Computed values

PBE+D3(BJ) predicts that GeN8Si2Sn3 (space group Pm) (under biaxial strain of -1.6% in the (010) plane) (remark: doubtful) has a hole effective mass (harmonic mean over directions) of 2.139 m_0.
PBE predicts that HfZrSnO6 (space group P3m1) has a hole effective mass (harmonic mean over directions) of 0.983 m_0.
PBEsol predicts that AlNaTe2 (space group I4/mcm) (under uniaxial strain of +4.5% in the [100] direction) (remark: doubtful) has a hole effective mass (harmonic mean over directions) of 0.683 m_0.
PBEsol predicts that TaNbO5 (space group P21/m) (-4.5% biaxial strain in the (001) plane, other dimensions held) (remark: doubtful) has a hole effective mass (harmonic mean over directions) of 1.786 m_0.
r2SCAN predicts that CuH2NaS2 (space group Pccm) (+1% biaxial strain parallel to (010), zero out-of-plane strain) (remark: doubtful) has a hole effective mass (harmonic mean over directions) of 1.728 m_0.
revPBE+D3(BJ) gives La4CuGaO8 (space group C2/m) (remark: doubtful) a hole effective mass (harmonic mean over directions) of 1.231 m_0.
LDA+U gives an ultrathin sheet of CrMoO6 (ε_biax = -1% in plane) a hole effective mass (harmonic mean over directions) of 1.004 m_0, a strain energy Es of 1.949 meV per atom and a mean in-plane 2D stress (positive = tensile) of -1.475 N/m.
LDA predicts that cubic perovskite BaO3Ti (remark: doubtful) has a hole effective mass (harmonic mean over directions) of 1.087 m_0.
PBE gives Sr2TiPbO6 (space group Amm2) (remark: doubtful) a hole effective mass (harmonic mean over directions) of 1.485 m_0.
GFN1-xTB (tight binding) gives Ti3SiO8 (space group Cmmm) a hole effective mass (harmonic mean over directions) of 0.972 m_0.
r2SCAN gives AlAsGaSb (space group R3m) a hole effective mass (harmonic mean over directions) of 0.153 m_0.
PBE predicts that Al3Ga2N5 (space group I-4m2) (at a pressure of 6 GPa) (remark: doubtful) has a hole effective mass (harmonic mean over directions) of 0.646 m_0.
GFN1-xTB (tight binding) gives an ultrathin sheet of MoSe4W (ε_biax = +1% in plane) a hole effective mass (harmonic mean over directions) of 0.948 m_0, a strain energy Es of 2.138 meV per atom and a mean in-plane 2D stress (positive = tensile) of 1.047 N/m.
PBE gives Ba2ZrTiO6 (space group P4/mmm) (+0.75% biaxial strain in the (001) plane) (remark: doubtful) a hole effective mass (harmonic mean over directions) of 1.337 m_0.
GFN1-xTB (tight binding) predicts that GeN8Si4Sn (space group Pm) (under uniaxial strain of +1.2% in the [100] direction) has a hole effective mass (harmonic mean over directions) of 2.354 m_0, a strain energy Es of 0.961 meV per atom and a σ_uniaxial (tensile > 0) of 2.176 GPa.
PBEsol predicts that Al2HfO6Sr (space group R32) (at a pressure of 8 GPa) (remark: doubtful) has a hole effective mass (harmonic mean over directions) of 1.026 m_0.
PBEsol gives InGa4AlP6 (space group Cm) a hole effective mass (harmonic mean over directions) of 0.275 m_0.
PBE predicts that Br6CaCs2Zn (space group Fm-3m) (remark: doubtful) has a hole effective mass (harmonic mean over directions) of 1.246 m_0.
r2SCAN gives Al3B5N8 (space group Cm) (under uniaxial strain of -1% in the [100] direction) a hole effective mass (harmonic mean over directions) of 0.710 m_0, a strain energy Es of 1.399 meV per atom and a σ_uniaxial (tensile > 0) of -5.513 GPa.
PBE predicts that LiBiO3 (space group R-3) has a hole effective mass (harmonic mean over directions) of 3.535 m_0.
AM05 gives Ga6N8SiZn (space group P-42m) (shear strain of +2.4% between the [110] and [001] directions) (remark: doubtful) a hole effective mass (harmonic mean over directions) of 0.503 m_0.
r2SCAN predicts that KLaS4Si (space group P2_1/m) (under uniaxial strain of -0.5% in the [100] direction) (remark: doubtful) has a hole effective mass (harmonic mean over directions) of 0.717 m_0.
revTPSS predicts that HfS8Ti2Zr (space group Cmm2) (remark: doubtful: the gap is so narrow that the bands may be inverted) has a hole effective mass (harmonic mean over directions) of 0.244 m_0.
LDA gives In3GaSe3S (space group P3m1) a hole effective mass (harmonic mean over directions) of 0.139 m_0, a Hill shear modulus of 15.98 GPa, a VRH Young's modulus of 40.83 GPa, an elastic constant C11 of 79.26 GPa and an elastic constant C12 of 25.22 GPa.